DFT results

TMS-functionalized α-cristobalite SiO2(101) with 2.4 O-TMS and 2.4 OH per nm², C atom (in a molecule with no bond to the surface; bonded to 3 H and C; 3.3 Å above the adsorbate-free surface's top heavy atom) of intact adsorbed acetylacetone (enol), θ = 0.61 nm⁻² | r2SCAN on r2SCAN+rVV10 geometries (remark: one of several forms of this termination; at best metastable, as a reacted form is lower) | atoms-in-molecules (AIM) charge on C in the ground state: 0.02 e | Bader charge of C with the core hole (hole charge included): -1.13 e | ΔN_Bader of the adsorbate (core-hole state minus ground state, overestimates charge transfer): 0.05
Ru(0001) fully covered with fcc-site H, C atom (in C8H25MoN4; bonded to 3 H and N; one of 8 alike) of reacted Mo(NMe2)4 (turned into C8H25MoN4 (with H from the slab, on Ru)), θ = 0.99 nm⁻² | r2SCAN on r2SCAN+rVV10 geometries (remark: other products may be lower) | atoms-in-molecules (AIM) charge on C in the ground state: 0.31 e | Bader charge of C with the core hole (hole charge included): -0.77 e | ΔN_Bader of the adsorbate (core-hole state minus ground state, overestimates charge transfer): 0.65 | highest minus lowest initial-state C 1s core-level shift (CLS) among like atoms: 1.00 eV
bare Ir(111), C atom (in C5H5; bonded to H and 2 C, and to Ir of the surface; C-C 1.43 to 1.49 Å, C-surface Ir 2.18 Å; one of 4 alike) of the adsorbed product of the step RuCp2 → Ru(C5H5)* + C5H5*, coverage 0.98 per nm² | r2SCAN on r2SCAN+rVV10 geometries (remark: the product may have lower forms) | atoms-in-molecules (AIM) charge on C in the ground state: -0.09 e | Bader charge of C with the core hole (hole charge included): -1.15 e | ΔN_Bader of the adsorbate (core-hole state minus ground state, overestimates charge transfer): 0.89
β-Si3N4(0001) with 6.0 NH2 and 6.0 NH per nm², C atom (bonded to 3 H and O; one of 4 alike) of intact adsorbed Hf(OMe)4, coverage 0.67 per nm² | r2SCAN on r2SCAN+rVV10 geometries | atoms-in-molecules (AIM) charge on C in the ground state: 0.54 e | Bader charge of C with the core hole (hole charge included): -0.53 e | ΔN_Bader of the adsorbate (core-hole state minus ground state, overestimates charge transfer): 0.08 | highest minus lowest initial-state C 1s core-level shift (CLS) among like atoms: 0.17 eV
F-terminated m-HfO2(-111) (18.3 F nm⁻²), C atom (bonded to H and 2 C) of intact adsorbed acetylacetone (enol), θ = 0.76 nm⁻² | r2SCAN on r2SCAN+rVV10 geometries (remark: the surface is metastable, as it has a lower form; a bond of the surface opens) | atoms-in-molecules (AIM) charge on C in the ground state: 0.12 e | Bader charge of C with the core hole (hole charge included): -1.25 e | ΔN_Bader of the adsorbate (core-hole state minus ground state, overestimates charge transfer): 0.13
bare Si(100), with buckled dimers (p(2×2)), C atom (bonded to 3 H and O) of intact adsorbed SiMe3(OMe), coverage 0.85 per nm² | r2SCAN on r2SCAN+rVV10 geometries (remark: at best metastable, as a reacted form is lower; less sure, as electrons probably drifted into a level that the hole pulls down) | Bader charge of C with the core hole (hole charge included): -0.67 e | ΔN_Bader of the adsorbate (core-hole state minus ground state, overestimates charge transfer): 0.24
beta-Ga2O3 (C2/m, No. 12), complex of substitutional carbon on the oxygen site and substitutional nitrogen on the oxygen site, charge +3, on the O site with 3 Ga at 1.84 to 1.94 Å, atom: C with 1 N at 1.29 Å, 1 O at 1.38 Å and 1 Ga at 2.05 Å, part of the defect | DFT (r2SCAN) | QTAIM atomic charge of C in the ground state: 1.01 e
bare GaN(10-10), C atom (bonded to 2 O and C, and to N of the surface) of intact adsorbed acetic acid, coverage 1.01 per nm² | r2SCAN on r2SCAN+rVV10 geometries (remark: at best metastable, as a reacted form is lower) | atoms-in-molecules (AIM) charge on C in the ground state: 1.34 e | Bader charge of C with the core hole (hole charge included): 0.23 e | ΔN_Bader of the adsorbate (core-hole state minus ground state, overestimates charge transfer): 0.64